{"formula": "Y₂RhAl₄Ge₂", "sg": "No. 139", "xc": "mTASK", "electronic DOS in a window of about ±0.2 eV centered on the Fermi energy [states/eV per atom]": 0.206}
{"formula": "VSiTe", "sg": "No. 129", "xc": "rMS-RPBEl", "electronic DOS in a window of about ±0.2 eV centered on the Fermi energy [states/eV per atom]": 0.630}